{"formula": "AuSnSb", "sg": "P3m1", "xc": "LDA", "formation enthalpy [eV atom⁻¹]": -0.1}
{"formula": "K2Al2Se3S", "sg": "P1, no. 1", "xc": "r²SCAN", "conduction-band effective mass [m₀]": 0.34}
{"formula": "CdHgZn2Te4", "sg": "I-4, no. 82", "xc": "evGW0@PBEsol", "theoretical minimum direct energy gap [eV]": 1.232}
{"formula": "HfZr3V4Ge4", "sg": "I4mm", "xc": "r²SCAN", "D_calc [g cm⁻³]": 7.826, "⟨d_NN⟩ [angstrom]": 2.641, "lattice parameter a [angstrom]": 5.242, "lattice constant c [angstrom]": 14.62, "average distance d_avg from Hf to the 5 nearest atoms [angstrom]": 2.772, "average distance d_avg from Zr to the 5 nearest atoms [angstrom]": 2.773}
{"formula": "CaIn2SnO6", "sg": "R3, no. 146", "case": "+0.75% (10-10) biaxial strain", "xc": "HISS", "theoretical band gap E_g [eV]": 4.3}
{"formula": "ScAu5", "sg": "F-43m", "xc": "vdW-DF3-opt2", "density of electronic states g(E) within roughly 0.2 eV on either side of the Fermi level [states/eV per atom]": 0.577}
{"formula": "SrZrAu2", "sg": "P4/mmm, no. 123", "xc": "r²SCAN", "average volume per atom [Å³ per atom]": 24}
{"formula": "2H-NbS2", "sg": "P63/mmc, no. 194", "case": "+2.4% (0001) biaxial strain", "xc": "r2SCAN+rVV10", "average volume per atom [Å³ per atom]": 20}
{"formula": "Ba4Ge3O10", "sg": "I4/mmm, no. 139", "case": "-0.75% axial strain in the [110] direction", "xc": "LDA", "theoretical band gap E_g [eV]": 0.6}
{"formula": "Na2YBiTe4", "sg": "P2/m", "case": "-2% biaxial strain in the (100) plane", "xc": "DSH", "theoretical band gap E_g [eV]": 2.2}
{"formula": "PtCo2Pd", "sg": "P4mm, no. 99", "xc": "HLE17", "net magnetization [Bohr magnetons per atom]": 1.0}
{"formula": "SbSe", "sg": "P-3m1, no. 164", "xc": "HSE06+D3(BJ)", "softest optical mode frequency at q = 0 (negative if unstable) [cm⁻¹]": 21.98}
{"formula": "AgLaO2", "sg": "P63/mmc", "xc": "r2SCANh", "theoretical band gap E_g [eV]": 2.5}
{"formula": "Ru2Al3", "sg": "P-3m1, no. 164", "xc": "r²SCAN", "density of electronic states g(E) within roughly 0.2 eV on either side of the Fermi level [states/eV per atom]": 0.348}
{"formula": "LaHBrI", "sg": "R3m", "xc": "PET-MAD-S 1.6+D3(BJ) (machine-learned potential)", "Hill shear modulus [GPa]": 13.62, "modulus of elasticity (Hill average) [GPa]": 33.93, "single-crystal elastic constant C11 [GPa]": 71.66, "single-crystal elastic constant C12 [GPa]": 17.24, "single-crystal elastic constant C13 [GPa]": 6.77, "single-crystal elastic constant C33 [GPa]": 24.89}
{"formula": "NiAg2SnTe4", "sg": "I-42m, no. 121", "xc": "PBEsol", "formation enthalpy [eV atom⁻¹]": -0.1}
{"formula": "ZrCoCuZn", "sg": "F-43m", "xc": "PBEsol", "remark": "without LO-TO splitting", "top zone-centre optical mode [cm⁻¹]": 229}
{"formula": "ScZnAlO4", "sg": "R3m, no. 160", "case": "-3.6% axial strain in the [0001] direction", "xc": "PET-OMat-S (machine-learned potential)", "energy difference ΔE with respect to the unstrained lattice [meV per atom]": 9.465, "σ_uniaxial (tensile > 0) [GPa]": -7.372}
{"formula": "Li3Ru", "sg": "P63/mmc, no. 194", "xc": "HSE06", "theoretical band gap E_g [eV]": 0.0}
{"formula": "MoGeSi", "sg": "C2/c", "case": "on the lattice of TiGeSi", "xc": "r2SCAN+SOC", "density of electronic states g(E) within roughly 0.2 eV on either side of the Fermi level [states/eV per atom]": 0.144}
{"formula": "GaAl4Sb5", "sg": "I-4, no. 82", "xc": "PBEsol", "remark": "doubtful", "static dielectric constant": 14}
{"formula": "rhombohedral LiNbO3", "sg": "R3c, no. 161", "xc": "HSE06", "theoretical band gap E_g [eV]": 5.0, "observed": "optical gap 3.79 eV"}
{"formula": "GaAl5P3Bi3", "sg": "Pmm2, no. 25", "xc": "r²SCAN", "average volume per atom [Å³ per atom]": 26}
{"formula": "Ca3Zn", "sg": "P-6m2, no. 187", "xc": "r2SCAN+D3(BJ)", "remark": "doubtful", "mean Fermi speed [10⁵ m/s]": 3.000}
{"formula": "ZrAuCuSn", "sg": "F-43m", "xc": "HSE06", "theoretical band gap E_g [eV]": 0.0}
{"formula": "KAgC2", "sg": "P4/mmm, no. 123", "xc": "HISS", "average volume per atom [Å³ per atom]": 24}
{"formula": "RbNaS", "sg": "P4/nmm, no. 129", "case": "in the CsNaS lattice", "xc": "HSE06", "theoretical minimum direct energy gap [eV]": 3.067}
{"formula": "Ir3RhIn4", "sg": "Im-3m, no. 229", "xc": "PBEsol", "average volume per atom [Å³ per atom]": 16}
{"formula": "TiMoN", "sg": "P31m, no. 157", "xc": "PBEsol", "formation enthalpy [eV atom⁻¹]": -1.1}
{"formula": "Ca3Sc2O6", "sg": "I4/mmm, no. 139", "case": "in the Ca3Al2O6 lattice", "xc": "r²SCAN", "static dielectric constant": 33}
{"formula": "Ti3SiN2", "sg": "P63/mmc, no. 194", "case": "in the Ti3GeN2 lattice", "xc": "r2SCAN+SOC", "density of electronic states g(E) within roughly 0.4 eV on either side of the Fermi level [states/eV per atom]": 0.402}
{"formula": "GeSi2", "sg": "P3m1", "xc": "GLLB-SC", "theoretical minimum direct energy gap [eV]": 1.742}